DFT results

Task: estimate the vdW-DF-C09 result for cesium thallium manganese hydride (Cs₂TlMnH₆) in Fm3̄m.
Answer: mean atomic volume 16.5 Å3/atom

Task: estimate the DFT (PBEsol) result for Fe5Pt3Ni4 in Pm (+2.4% biaxial strain in the (001) plane).
Answer: theoretical band-gap energy 0.00 eV

Q: What does GW (G0W0@PBEsol) give for sodium fluoride (NaF) in P6₃/mmc?
A: The theoretical smallest direct gap is 9.924 eV.
When NaF (Fm-3m) is measured, the band gap is 11.5 eV (approximate).

Task: estimate the DFT (PBEsol) result for ordered Ta₀.₅Nb₀.₅P₂ in Cm (+2.4% uniaxial strain along [100]).
Answer: E_strain 9.384 meV per atom and stress along the uniaxial loading direction (positive for tension) 8.056 GPa

Q: What does DFT (PBEsol) give for ZrSiC₂ in P6₃mc?
A: The formation energy per atom is 0.03 eV/atom.

Q: What does DFT (PBEsol) give for titanium cobalt silicide (TiCoSi) in Pnma?
A: The density of electronic states g(E) within roughly 0.4 eV on either side of the Fermi level is 0.767 states/eV per atom.

Q: What does MACE-MPA-0 (machine-learned potential) give for RbLiSO₄ in P6₃?
A: The second-order elastic constant C44 is 21.29 GPa, the ν (Hill average) is 0.277, the v_L (polycrystal) is 4.610 km s⁻¹, the polycrystalline transverse sound velocity is 2.559 km s⁻¹ and the elastic Debye temperature θ_D is 338.2 K.

Task: estimate the DFT (PBEsol) result for ThCr2Si2-type BaNi₂As₂ (+2.4% uniaxial strain along [110]).
Answer: density of electronic states g(E) within roughly 0.2 eV on either side of the Fermi level 0.735 states/eV per atom, E_strain 1.510 meV per atom and stress along the uniaxial loading direction (positive for tension) 1.176 GPa

Q: What does DFT (PBE) give for GeZn₃O₄ in P4/mmm (remark: doubtful: it includes the strain energy of another functional's geometry)?
A: The formation energy per atom is -1.04 eV/atom.

Task: estimate the DFT (PBEsol) result for vanadium molybdenum carbide (VMoC₂) in P4/mmm.
Answer: formation energy per atom -0.26 eV/atom

Task: estimate the r2SCAN meta-GGA result for ordered In₀.₅Al₀.₅Sb in P4̄m2.
Answer: bulk modulus 49 GPa

Task: estimate the DFT (PBE) result for Fe₄Co intermetallic in I4/mmm.
Answer: magnetic moment 2.24 Bohr magnetons per atom

Q: What does DFT-LDA give for MgZnPI in P3m1 (remark: without LO-TO splitting)?
A: The ω_max(Γ) is 421 cm^-1.

Q: What does PET-OMat-S (machine-learned potential) give for HfTi₇Si₇Ge in Pm?
A: The mean atomic volume is 15.4 Å3/atom.

Q: What does GFN1-xTB (tight binding) give for GeSi₂N₄ in Pm (+2.25% shear strain between [001] and [010])?
A: The E_strain is 1.170 meV per atom and the tangential stress is 1.411 GPa.

Q: What does DFT (PBE) give for TaNbS5 in Amm2?
A: The unit cell dimension a is 4.764 Å, the b-axis lattice constant is 4.911 Å, the unit-cell edge length c is 14.80 Å, the density is 4.165 g/cm³, the avg. NN distance r_NN is 2.392 Å and the d_min(S–first shell) is 2.347 Å.

Task: estimate the DFT (PBEsol) result for zirconium tungsten tantalum silicide (ZrW₂TaSi₄) in Pm.
Answer: density of electronic states g(E) within roughly 0.2 eV on either side of the Fermi level 0.622 states/eV per atom

Q: What does DFT (PBEsol) give for Cu10Hg2Sb4S13 in I-42m (+2% biaxial strain in the (001) plane)?
A: The lattice strain perpendicular to the (001) planes is -2.482 %.

Q: What does DFT (PBE) give for strontium lead titanium oxide (SrPbTi₂O₆) in P4/mmm (at 3 GPa) (remark: doubtful)?
A: The direction-averaged hole mass m_h (harmonic mean) is 1.442 m_0.

Q: What does DFT-LDA give for Al₅P₂As₂Sb in Imm2?
A: The mean atomic volume is 22.5 Å3/atom.

Q: What does PET-OMat-S (machine-learned potential) give for Al₂TaCo₃ intermetallic in Cm?
A: The lowest optical phonon frequency at Γ (imaginary shown as negative) is 95.68 cm^-1.

Task: estimate the DFT (PBEsol) result for ordered AlP₀.₈As₀.₂ in I4̄.
Answer: total (electronic + ionic) dielectric constant 10.7

Q: What does SCAN give for lanthanum iron aluminum oxide (La₂FeAlO₆) in Fm3̄m?
A: The magnetic moment is 0.10 Bohr magnetons per atom.

Q: What does DFT (PBE) give for BiSbS₃ in C2 (+3.6% biaxial strain in the (100) plane)?
A: The effective mass of electrons is 0.42 m_0.